Task: estimate the DFT-r2SCAN result for Co on Rh's site at the intrinsic stacking fault on (111) in Rh (elemental rhodium) (Fm-3m, cubic) (remark: not checked against measurements; this method probably overstates the magnetism).
Answer: E_seg at the site nearest the fault plane, negative for binding -0.124 eV

Task: estimate the HSE06 on r2SCAN+rVV10 geometries result for Ba-substituted m-phase Hf0.5Zr0.5O2 (P21/c) with a Ba cation fraction of 3.12% and a compensating O-vacancy fraction of 1.56% (zero external stress, random alloy modelled by one Zr16Hf15BaO63 SQS) (remark: not checked against measurements).
Answer: relative energy with respect to the ferroelectric Pca2_1 phase -47.9 meV per formula unit